## LaLu2N3 in P63/mmc
DFT (r2SCAN) results
volume: 15 Å³/atom

## BaSrLuBiO6 in Pc
r2SCANh results
net moment: 0.0 μB/atom

## MgW2MoN6 in R3m
hybrid DFT (HSE06) results
theoretical least direct gap: 1.88 eV

## Bi2SiS5 in I4/mmm
r2SCAN+rVV10 results
volume: 24 Å³/atom

## SiB2O5 in I41/a
hybrid DFT (HSE06) results
theoretical least direct gap: 7.87 eV

## Cu3NiO5 in P-1
r2SCAN+U results
net moment: 0.1 μB/atom

## K4Cr4Te7Se in R3m
r2SCAN+rVV10 results
bulk modulus: 40 GPa

## Li6LaAs3 in R3m
r2SCANh results
theoretical least direct gap: 2.54 eV
theoretical band gap with spin-orbit coupling: 1.73 eV
density: 3.59 g/cm³
energy above competing phases: 27 meV/atom

## Ag2ZnCoS3 in C2
r2SCAN+rVV10 results
net moment: 0.0 μB/atom

## Rb2PtHg in Fm-3m
DFT (r2SCAN) results
theoretical least direct gap: 0.35 eV

## CoMnSe3 in Pca21
r2SCAN+rVV10 results
largest atomic moment: 3.68 μB
magnetisation: 0.52 T
size of the spin polarisation at Fermi level: 99 %
lead of parallel spins over the best other order: 27 meV per magnetic atom

## In2S3 in R-3c
DFT (r2SCAN) results
density: 4.85 g/cm³
cohesive energy: 3.46 eV/atom
measured: In2S3 (I41/amd): cohesive energy = 3.45 eV per atom (heats of formation); In2S3 (β, I41/amd): density = 4.61 g/cm³

## Bi2IrTe5 in I4/mmm
r2SCAN+rVV10 results
density: 8.86 g/cm³
energy above competing phases: 297 meV/atom
cohesive energy: 3.15 eV/atom
states at Fermi level: 0.38 per eV per atom

## alpha-Sr2CrO4 in I4/mmm
r2SCANh results
largest atomic moment: 1.66 μB
magnetisation: 0.00 T
lead of parallel spins over the best other order: -34 meV per magnetic atom

## Li3Tc4ON7 in Cmc21, spin-restricted
r2SCANh results
volume: 10 Å³/atom

## HoTi2Al in R-3m
DFT (r2SCAN) results
energy of formation: -0.2 eV/atom

## ThVO4 in I41/amd
DFT (r2SCAN) results
largest atomic moment: 0.71 μB
magnetisation: 0.00 T
lead of parallel spins over the best other order: -5 meV per magnetic atom

## Na3Sr5Nb4V4O24 in C2, (11-1) surface
DFT (r2SCAN) results
surface energy: 1.2 J/m2

## RhOSe in Iba2
r2SCAN+rVV10 results
net moment: 0.0 μB/atom

## LaMoN3(11-20) in R3c
DFT (r2SCAN) results
surface energy: 1.2 J/m2

## NaCu2VO4 in I-42m, (100) surface
r2SCAN+U+rVV10 results
surface energy: 0.8 J/m2

## TiRu2 in Cmcm
DFT (r2SCAN) results
density: 9.74 g/cm³
energy above competing phases: 48 meV/atom
cohesive energy: 6.27 eV/atom
states at Fermi level: 0.45 per eV per atom

## ScAu2Zn in Fm-3m
DFT (r2SCAN) results
net moment: 0.0 μB/atom

## Cr2W2N3 in P-3m1
DFT (r2SCAN) results
bulk modulus: 311 GPa